DFT results

When substitutional N on an O site with added F near the amorphous Al₂O₃/amorphous InGaZnO₄ interface (2.5 Å deep in a-InGaZnO₄, measured from interface 1) is calculated with hybrid DFT (HSE06) (remark: one site in one model; a metastable level; the glass itself may hold the carrier; includes a wider rearrangement of the stack; an unsure charge correction; this method missed its lab check), the transition level above valence band of amorphous InGaZnO4 (+4/+3) is 2.61 eV.

When N on O's site near the interface of amorphous SiO2 on amorphous InGaZnO4 (3.0 Å into the amorphous InGaZnO4 from interface 1) is calculated with TASK (remark: one site in one model; one charge is only metastable; includes a wider rearrangement of the stack; an unsure charge correction; its depth differs with its charge; the same calculation in HSE06 missed its lab check), the transition level above valence band of amorphous InGaZnO4 (+6/+5) is -2.08 eV.